First-principles data

| formula | system | functional | remark | result |
|---|---|---|---|---|
| amorphous gallium-zinc oxide (2:1 Ga:Zn) | Ga atom (neighbours O at 1.82, 1.84, 1.84 and 1.90 Å; nearest metal Zn at 3.05 Å), defect-free, quenched sample 3 | HSE06 ΔSCF on r²SCAN geometries | not checked against measurements; a learned potential made the glass | Ga 2p XPS binding energy shift vs. the mean over Ga atoms in the defect-free film 0.03 eV |
| a-Al2O3 on a-InGaZn4O7 | Ga atom (bonded to 4 O at 1.81 to 1.96 Å; 2.9 Å from the defect's centre; 0.1 Å into the amorphous InGaZn4O7 from the interface) at an O vacancy with added F (charge +1; 0.3 Å into the amorphous Al2O3 from the interface) in a stack | HSE06 ΔSCF | atoms' shifts narrowly missed their lab check; one small model of the interface | Ga 2p core-level shift relative to the same atom in the defect-free structure 0.50 eV |